{"formula": "monoclinic V2Te2O9", "sg": "P21/c, no. 14", "case": "substitutional C on the O site (C_O), site 4e at 0.19 0.64 0.95, in the growth that favours it most", "xc": "r²SCAN with HSE06 band edges", "remark": "further charges may be stable", "formation energy with Fermi level at valence band top (charge -2) [eV]": 11.37}
{"formula": "BeCdSn2As4", "sg": "I-42m", "case": "(110) surface, ending in BeCdAs2 over As and, on the other side, ending in As over 2 Sn", "xc": "r²SCAN+rVV10", "mean surface energy [J/m²]": 0.95, "mean tensile surface stress averaged over directions [N/m]": 0.6}